Q: What does harmonic transition-state theory on optB88-vdW//rev-vdW-DF2 give for the reaction H2O* + O* → 2 OH* on Ru/Si-terminated CsCl-type RuSi(110) precovered with 14.4 Si per nm² (slab area 0.97 × 10⁻¹⁴ cm² per cell) (remark: the same calculation in rev-vdW-DF2 missed its lab check on clean surfaces' barriers; the surface itself rearranges; an adsorbed state may be short-lived)?
A: The log10(k_rev/s⁻¹) at 300 °C, per site at unit coverages is 7.4.

Q: What does r²SCAN give for an O atom (bonded to 4 In; 3.10 Å from the defect) at an O vacancy holding one H (charge +1; as H on metal; the missing O was bonded to 3 In; nearest metals In at 2.0 Å, In at 2.0 Å, In at 2.2 Å, Zn at 3.3 Å and In at 3.6 Å) in amorphous In-Zn oxide (In:Zn = 5:1) (remark: such values missed their lab check; a learned potential made the glass)?
A: The C_Q(¹⁷O) is -1.95 MHz and the asymmetry parameter η of the electric field gradient tensor is 0.68.

Q: What does HSE06 on r2SCAN geometries give for a Zn atom (bonded to 4 O at 1.89 to 2.09 Å) in amorphous In-Zn oxide (In:Zn = 1:1) (defect-free, quenched sample 7) (remark: such values missed their lab check; a learned potential made the glass)?
A: The C_Q(⁶⁷Zn) is 28.5 MHz.

Q: What does GGA-PBEsol give for F at the (20-21)[1-210] symmetric tilt grain boundary of hcp Ru (one impurity atom per 0.72 nm²) (remark: the same calculation in r2SCAN missed its lab check)?
A: The lowest segregation energy, referenced to a substitutional site in bulk Ru (negative values favour segregation) is -1.67 eV.

Task: estimate the r2SCAN+rVV10 result for a HfSSe (Se-Hf-S from the bottom) on SnS2 bilayer in AbC AbC stacking (stacking listed bottom to top, anions in uppercase, layers strained to a common in-plane lattice constant) (remark: not checked against measurements).
Answer: VBM at Γ relative to the vacuum level above -6.092 eV, fraction of the VBM probability density in layer 1 from the bottom 0.00 %, fraction of the VBM probability density in layer 2 from the bottom 100 %, EC(M) − E_vac,top -5.180 eV, layer 1 contribution to the CBM (layers counted from the bottom) 69 % and layer 2 contribution to the CBM (layers counted from the bottom) 31 %

Task: estimate the HSE06 on r2SCAN geometries result for a Zn atom (bonded to 4 O; 3.03 Å from the defect) at an O vacancy (charge +2; the missing O was bonded to 3 Ga and 1 Zn; nearest metals Ga at 2.4 Å, Ga at 2.4 Å, Ga at 2.5 Å, Zn at 2.7 Å and Zn at 3.0 Å) in amorphous oxide of Ga and Zn in the atomic ratio 2:1 (remark: such values missed their lab check; a learned potential made the glass; includes a lasting rearrangement of the glass).
Answer: C_Q(⁶⁷Zn) 19.9 MHz

Q: What does r2SCAN on r2SCAN+rVV10 geometries give for an O atom (in ClMoO2; bonded to Mo) of reacted MoO2Cl2 (split into ClMoO2 (on O and Y) and Cl (on Y)) on fluorinated bixbyite Y2O3(111) at a bridging F coverage of 3.1 nm⁻² (surface coverage 0.52 nm⁻²) (remark: other products may be lower; less sure, as electrons probably drifted into a level that the hole pulls down)?
A: The Bader charge on O in the core-hole state, including the charge of the hole is -0.52 e and the core-hole-induced increase in the adsorbate's Bader electron count (overestimates CT) is 0.37.

Q: What does r2SCAN ΔSCF on r2SCAN+rVV10 geometries give for a Si atom (bonded to 2 H and 2 N, and to O of the surface) of intact adsorbed SiH2(NEt2)2 on HfO2(-111) (monoclinic, hydroxylated, 2.3 terminal OH nm⁻² + 2.3 bridging OH nm⁻²) (surface coverage 0.57 nm⁻²) (remark: not checked against measurements)?
A: The core-electron binding-energy shift, Si 2p3/2, relative to Si bonded to 2 H and 2 N in SiH2(NEt2)2 gas is -0.42 eV, the initial-state part of the Si 2p3/2 shift (relative to Si bonded to 2 H and 2 N in gaseous SiH2(NEt2)2) is 0.86 eV and the final-state (screening) part of the Si 2p3/2 shift (relative to Si bonded to 2 H and 2 N in gaseous SiH2(NEt2)2) is -1.28 eV.

Task: estimate the transition-state theory with Eckart tunneling on PW6B95-D3(BJ)//ωB97X-D3(BJ) result for MoOCl3 + N2H4 → MoO(NH2NH)Cl2 + HCl (gas-phase protonolysis) (remark: the same calculation in ωB97M-V missed its lab check on rates; overstated, as the saddle lies below the reactants).
Answer: log10 k at 100 °C (high-pressure limit, k in cm³ molecule⁻¹ s⁻¹) -12.9, log10 k at 200 °C (high-pressure limit, k in cm³ molecule⁻¹ s⁻¹) -13.4, log10 k at 300 °C (high-pressure limit, k in cm³ molecule⁻¹ s⁻¹) -13.8 and log10 k at 400 °C (high-pressure limit, k in cm³ molecule⁻¹ s⁻¹) -14.0

Task: estimate the r2SCAN+rVV10 with HSE06 band edges result for interstitial Mo in zinc-blende CdTe in F-43m (in the growth that favours it most, with chemical potentials relative to the elements of 0 eV for Mo) (remark: a lower state may be missing; not checked against measurements).
Answer: energy of formation for net charge +2 with the electron chemical potential at the VBM 1.91 eV, energy of formation for net charge +1 with the electron chemical potential at the VBM 2.55 eV and energy of defect formation with the Fermi level at the gap centre 3.33 eV

Task: estimate the r2SCAN+rVV10 result for a regular As-As bond near the Al2O3/As-terminated In0.5Ga0.5As(001) interface (1.2 Å into the In0.5Ga0.5As from interface 1, the upper As-terminated (001) face of In0.5Ga0.5As against Al2O3, total charge 0, reaction: among the atoms of As-As + NH3, a step that breaks As-Al, O-Al and N-H and forms As-H) (remark: one path at one site in one model; a more direct path may be much lower; the reactants have a lower arrangement; not checked against measurements).
Answer: forward activation energy 1.16 eV

Task: estimate the r²SCAN result for antipolar orthorhombic (Pbca) HfO2 with Gd on 6.25% of the cation sites and compensating vacancies on 1.56% of the O sites (clamped to the polar phase's (111) plane at -2% biaxial strain, in its own lowest orientation, one quasi-random Hf30Gd2O63 cell) (remark: not checked against measurements).
Answer: energy difference from the polar Pca2_1 film, E − E_film(Pca2_1) -13.7 meV per formula unit

Task: estimate the RPBE result for Ni adatom on Ni(111), 3% biaxial tension.
Answer: nearest-neighbour distance to Ni at the saddle point for the most facile hop 2.27 Å, adatom z coordinate at the saddle point of the easiest hop, with the clean surface's topmost atom at z = 0 1.74 Å, Bader charge at the transition state for the most favourable hop 0.04 e and magnitude of the adatom's Hirshfeld magnetic moment (spin only) at the easiest hop's transition state 0.91 μB

Task: estimate the r²SCAN result for an extra F atom in amorphous TiN (mean over cells) (remark: not checked against measurements; the glass itself settled at a site, which makes this unsure; a most stable site has a host atom moved to another place, and a lower one may have been missed; a cell of the glass isn't fully settled; the settled glass's own saddles weren't calculated, which makes the barrier unsure; a learned potential made the glass).
Answer: zero-point correction to the activation energy of diffusion 0.01 eV

Q: What does r2SCAN+rVV10 give for the etch step HF(g) → F (on 1 W) + H (on 1 N) (HF splitting its H-F bond, starting over W and N) on bare tetragonal W2N(001), of the β-Mo2N type (periodic surface cell, 1.46 nm² in area) (remark: not checked against measurements; its electronic state is in doubt; the surface is metastable, as it has a lower form)?
A: The intrinsic barrier from the adsorbed state is 0.20 eV.

Q: What does HSE06 ΔSCF on r2SCAN geometries give for an O atom (neighbours Ga at 1.86 Å (which has 4 O), Ga at 1.90 Å (3 O), Zn at 1.99 Å (4 O); 3.15 Å from the defect) at an O vacancy with one H 2.6 Å away (charge -1; as H on metal; the missing O was bonded to 1 In, 1 Ga and 2 Zn; the metals nearest to the vacant site are Ga at 1.6 Å, In at 1.7 Å, Zn at 2.2 Å, Zn at 2.3 Å and Zn at 3.6 Å) in amorphous mixed oxide of indium, gallium and zinc in the atomic proportions 2:1:1 (remark: not checked against measurements; a learned potential made the glass; metals trap two of the electrons, and in HSE06 such forms are almost never as stable as charge +1; without the cell's charged background, about 0.2 eV higher per unit of positive charge)?
A: The XPS chemical shift ΔEb of the O 1s level relative to its mean in the defect-free film is 0.25 eV.

Q: What does r2SCAN molecular dynamics give for one impact of a neutral 25 eV Ar atom on monolayer WSe2 (θ = 0°, impact parameters 0.51 Å to the topmost Se and 1.48 Å to W 1.7 Å below the top, T = 0 K, depth z positive into the slab from the highest host atom, z < 0 above it) (remark: one trajectory, not a mean)?
A: The kinetic energy of the projectile at t = 42.4 fs is 5.87 eV, the kinetic energy of the projectile at t = 54.7 fs is 5.72 eV, the kinetic energy of the projectile at t = 66.8 fs is 6.43 eV, the kinetic energy of the projectile at t = 78.3 fs is 6.88 eV, the kinetic energy of the projectile at t = 89.5 fs is 6.98 eV and the kinetic energy of the projectile at t = 100.7 fs is 6.99 eV.

Q: What does PBEsol on HSE06 geometries give for Ni on La's site in hexagonal La2O3 in P-3m1 (charge -1, spin 1, about C3v symmetry, nucleus: La with 7 O at 2.33 to 2.80 Å, 3.32 Å from the atom with the most spin, mean of 3 alike) (remark: hardly checked against measurements for such a metal; the isotropic part lacks core polarization)?
A: The A_iso(¹³⁹La) is -1.80 MHz and the anisotropic ¹³⁹La hyperfine coupling constant b (A∥ = a + 2b) is 0.23 MHz.

Q: What does HSE give for C on O's site with added H near the interface of amorphous SiO2 on amorphous InGaZnO4 (1.7 Å into the amorphous InGaZnO4 from interface 1) (remark: one site in one model)?
A: The M_tot (spin) for charge state +5 is 0.00 μB.

Q: What does r²SCAN give for oxygen interstitial in melt-quenched amorphous InGaZnO4 (3 K/ps) (at a site where it rests at charge 0 as a peroxide ion, with O bonded to Ga at 2.01 Å, In at 2.19 Å, In at 2.30 Å, and O bonded to Zn at 1.96 Å, In at 2.42 Å) (remark: a learned potential made the glass; not checked against measurements, and a related check on crystals missed; a single hole may be bound too weakly; one site in one model)?
A: The (0/−) level's depth below the conduction band minimum is 0.77 eV, the (−/2−) level's depth below the conduction band minimum is 0.81 eV, the acceptor ionization energy (0/−) is 0.78 eV and the (−/2−) level relative to the valence band maximum is 0.74 eV.

Q: What does optB88-vdW//rev-vdW-DF2 give for CF3C(O)2CC(CF3)O on Ir(100) (remark: the same calculation in rev-vdW-DF2 missed its lab check)?
A: The formation energy referenced to gas-phase H2O, CH4, HF and H2 is 8.91 eV.

Q: What does LAK on r2SCAN geometries give for Ge-doped AlP (F-43m, 6.25% of Al sites substituted, 1.5×10²¹ cm⁻³) (periodically repeated neutral dopants, lattice constants fixed at the undoped r2SCAN values, no SOC) (remark: the same calculation in HSE06 missed its lab check; its carriers are neither clearly free nor bound)?
A: The computed bandgap shift upon doping, measured between the host-like band edges is -0.014 eV.

Q: What does ωB97M-V/C-PCM//B3LYP-D4 give for NH3-assisted hydrolysis of the Ge–Si bond in the SiGe cluster model Ge(SiH3)3-SiH3 in aqueous solution (3 additional explicit waters, etchant concentration 1 mol/L, direct mechanism with no adduct formation, alternative to the lowest-energy path located) (remark: this method missed its lab check; ωB97M-V's barriers for Ge and SiGe are far above those from measured etch rates)?
A: The Gibbs free energy barrier at 25 °C (largest rise from the reactants or any preceding minimum) is 202.3 kJ/mol.

Task: estimate the r2SCAN with half a core hole result for an O atom (of a hydroxyl; neighbours Zn at 1.97 Å (which has 4 O), Zn at 1.98 Å (4 O), Zn at 2.46 Å (5 O); H at 0.971 Å; 0.97 Å from the defect) at interstitial H (charge +1; as a hydroxyl; nearest metals Zn at 2.3 Å, Zn at 2.3 Å, Zn at 2.5 Å, Zn at 2.6 Å and Zn at 2.6 Å) in amorphous oxide of Ga and Zn in the atomic ratio 1:5 (broadened by 1 eV, energy scale aligned to the experimental peak of ZnO) (remark: not checked against measurements; a learned potential made the glass).
Answer: X-ray absorption cross section at the single peak of the oxygen K edge 1.43 Mb